compound	space group	system	method	remark	result
PbGe	F-43m, #216	-	DFT (LDA)	-	density of states within about 0.2 eV of the Fermi level 0.179 states/eV per atom; mean Fermi velocity 8.404 10⁵ m/s
ordered Mg₀.₅Zn₂.₅Sb₂	P-42m, #111	under an applied pressure of 4.5 GPa	DFT-PBE	doubtful	density of states within about 0.2 eV of the Fermi level 0.170 states/eV per atom
ordered Sr₀.₅Ca₀.₅CuO₂	P4/mmm, #123	biaxially strained by -0.5% in the (001) plane	DFT-PBE	-	density of states within about 0.2 eV of the Fermi level 0.183 states/eV per atom; energy relative to the unstrained cell 0.720 meV/atom; mean in-plane stress, positive in tension -1.869 GPa
NbYCS	R3m, #160	lattice parameters set to ScNbCS values	DFT-r2SCAN	-	density of states within about 0.2 eV of the Fermi level 0.247 states/eV per atom; mean Fermi velocity 3.880 10⁵ m/s
W2Ta3	Fmmm	-3% uniaxial strain along [100]	DFT (LDA)	-	density of states within about 0.2 eV of the Fermi level 0.818 states/eV per atom
CdSn3O4	Pmm2	at 1.5 GPa	r2SCAN+D3(BJ)	doubtful	density of states within about 0.2 eV of the Fermi level 0.071 states/eV per atom
SbTe₄	P4/mcc, #124	lattice parameters set to NbTe₄ values	DFT-PBEsol	doubtful	density of states within about 0.2 eV of the Fermi level 0.693 states/eV per atom
CuAl	P4/mmm, #123	ε_biax = +2% in the (110) plane, all other strains zero	DFT-r2SCAN	-	density of states within about 0.2 eV of the Fermi level 0.298 states/eV per atom; mean Fermi velocity 9.604 10⁵ m/s; energy relative to the unstrained cell 9.999 meV/atom; mean in-plane stress, positive in tension 5.807 GPa